Computed values

Calculations on the gas-phase formation of Ta(OH)3Br2 and HBr from Ta(OH)2Br3 and H2O by protonolysis with ωB97M-V//ωB97X-D3(BJ) (remark: this method missed its lab check on activation energies; a lower saddle may exist) yield a 298 K enthalpy of the transition structure for elementary step 1 of 2 on the singlet PES relative to infinitely separated reactants of -9.1 kJ/mol.